| Crystal | Space group | Functional | Volume [Å³/atom] |
|---|---|---|---|
| Ti8ON3 | #12 | r²SCAN | 12.3 |